[r2SCAN with HSE06 band edges] HfSi on InP(110) (remark: this method failed a lab check: a barrier's change between two contacts on one III–V crystal; this method failed a lab check: a barrier's change between two nitrides or other such compounds on Si or Ge): Schottky barrier height for electrons = 0.40 eV, Schottky barrier height for holes = 0.94 eV
[r2SCAN with HSE06 band edges] Ta₅Si₃/Si(001) interface, with Se segregated at the interface (remark: this method failed its lab check): Schottky barrier height for electrons = 0.37 eV, Schottky barrier height for holes = 0.75 eV
[r2SCAN+rVV10 with HSE06 band edges] Fd-3m YPt2(110) on Fm-3m Ar(110) (remark: this method failed a lab check: a barrier's change between two metals on one substrate): Schottky barrier height for electrons = 3.21 eV, Schottky barrier height for holes = 7.21 eV
[r2SCAN+rVV10 with HSE06 band edges] IrF₃(0001) (R3̄c) contacted by Ti(0001) (P6₃/mmc) (remark: this method failed a lab check: a barrier's change between two metals on one substrate): Schottky barrier height for electrons = 1.02 eV, Schottky barrier height for holes = 2.21 eV